DFT results

compound & symmetry & method & result \\
\hline
Yb$_3$SbN & Pm-3m, no. 221 & r2SCAN & crystallographic density D$_x$ 10.06 g/cm^3; cohesive energy per atom 4.00 eV/atom; DOS at the Fermi level 0.81 per eV per atom \\
RbCuF4 & Immm & r2SCAN & crystallographic density D$_x$ 3.77 g/cm^3; formation energy with respect to competing phases 27 meV per atom; cohesive energy per atom 3.54 eV/atom \\
BaBe$_2$(BO$_3$)$_2$ & C2, no. 5 & r2SCAN & crystallographic density D$_x$ 3.76 g/cm^3; formation energy with respect to competing phases 65 meV per atom; cohesive energy per atom 6.44 eV/atom \\
Cs2SnGeI6 & Fm-3m & r²SCAN+rVV10 & crystallographic density D$_x$ 4.63 g/cm^3; formation energy with respect to competing phases 16 meV per atom; cohesive energy per atom 2.74 eV/atom \\